Calculated properties

SrBi2 [Cmcm]
functional: r2SCAN+rVV10
theoretical band gap: 0.00 eV

CrAl15Sb12As4 [R3m]
functional: DFT-HSE06
theoretical band gap: 0.63 eV

boron monoselenide (BSe) [R3̄m]
functional: HSE06+D3
theoretical band gap: 2.43 eV

Ba₂Sn [Pnma]
functional: DFT-HSE06
theoretical band gap: 0.36 eV

Al2SbP [I-42d]
functional: DD-r2SCANH with spin-orbit coupling
theoretical band gap: 1.89 eV

Sr₅Ge₂N₆ [C2/c]
functional: DFT-HSE06
theoretical band gap: 2.51 eV

CdTi4N3 [P63/mmc]
functional: DFT (LDA)
theoretical band gap: 0.00 eV

lithium orthothioborate (Li₃BS₃) [Pnma]
functional: DFT-HSE06
theoretical band gap: 4.14 eV